orthorhombic AlOF (space group No. 31) was studied in r2SCAN meta-GGA, where its formation energy equals -3.5 eV/atom. Within r2SCAN meta-GGA, an orthorhombic ScSbO4(1 0 0) slab (space group No. 65) is found to have a surface energy of 0.8 J/m2. rhombohedral La3Sb5Te12 (space group No. 160) was studied in optB86b-vdW, where its formation energy equals -0.6 eV/atom. Within r2SCAN+rVV10, monoclinic LiMgAuAl2O5 (space group No. 11) is found to have a formation energy of -2.6 eV/atom. tetragonal titanium oxide TiO (space group No. 139) was studied in r2SCAN+U, where its bulk modulus equals 170 GPa. Within r2SCANh, trigonal yttrium hafnium tantalum oxide YHfTaO6 (space group No. 149) is found to have a volume of 13 Å³/atom. Within r2SCAN+rVV10, tetragonal magnesium mercury telluride Mg3HgTe4 (space group No. 121) is found to have a density of 4.81 g/cm³, an energy above competing phases of 10 meV/atom and a cohesive energy of 2.81 eV/atom. Within Meep, on r2SCAN with the gap of HSE06, tetragonal ScTaCo2Bi2 intermetallic (space group No. 122) is found to have a wire-grid extinction ratio at 365 nm of 40.8 dB and a wire-grid transmittance at 365 nm of 63 %. Within r2SCAN meta-GGA, hexagonal LiCu2Sn intermetallic (space group No. 194) is found to have a density of 7.00 g/cm³, an energy above competing phases of 15 meV/atom, a cohesive energy of 3.34 eV/atom and a states at Fermi level of 0.21 per eV per atom. orthorhombic Be3SiAs2Te2 (space group No. 35) was studied in r2SCAN meta-GGA, where its bulk modulus equals 70 GPa. Within r2SCAN meta-GGA, cubic thulium yttrium oxide Tm3YO6 (space group No. 206) (temperature: 300) is found to have a lattice thermal conductivity along c at 300 K by the Boltzmann equation in r2SCAN of 13.18 W/(m K). Zr3Nb2MoC6 (space group R3m) was studied in r2SCAN meta-GGA, where its formation energy equals -0.7 eV/atom. tetragonal cobalt manganese oxide CoMn5O4 (space group No. 99) was studied in r2SCAN meta-GGA, where its formation energy equals -1.4 eV/atom. tetragonal rhodium titanium tantalum oxide RhTiTaO6 (space group No. 102) was studied in r2SCAN+U, where its shear modulus equals 95 GPa and its Young's modulus equals 253 GPa. orthorhombic barium molybdenum oxide Ba2MoO5 (space group No. 19) was studied in r2SCAN meta-GGA, where its formation energy equals -2.8 eV/atom. K3BaTa4O12 (space group Im-3m) was studied in r2SCAN meta-GGA, where its shear modulus equals 129 GPa and its Young's modulus equals 320 GPa.